Computed values

r2SCAN run on BeAlF5 in Pnma, (102) surface finished: E_surf = 0.85 J/m2
r2SCAN run on (0001)-oriented Nb13VAlB30 surface in P-6m2 finished: E_surf = 2.20 J/m2
r2SCAN run on (0 1 0)-oriented BeSiN2 surface in Pca21 finished: E_surf = 2.58 J/m2
r²SCAN+rVV10 run on (1 0 1)-oriented Sr3As4 surface in Fdd2 finished: E_surf = 0.70 J/m2
r2SCAN run on (1 1 2)-oriented SrCaSiO4 surface in Pnma finished: E_surf = 1.06 J/m2
r2SCAN run on (11-20)-oriented MnNi3Sn2 surface in P-3m1 finished: E_surf = 1.07 J/m2
r2SCAN run on (0001)-oriented Ba2MnPd2 surface in P-3m1 finished: E_surf = 0.21 J/m2
r2SCAN run on (1 0 0)-oriented Li2WReN4 surface in Pmma finished: E_surf = 1.17 J/m2
r2SCAN run on (1 1 1)-oriented PdSn2 surface in Fm-3m finished: E_surf = 0.59 J/m2
r²SCAN+rVV10 run on (1 1 0)-oriented Y2Pd2O7 surface in Fd-3m finished: E_surf = 2.55 J/m2
r2SCAN run on Ti3O in Cmmm, (010) surface finished: E_surf = 2.05 J/m2
r2SCAN run on Ni7IrAs7TeSe8 in P1, (011) surface, no spin finished: E_surf = 0.50 J/m2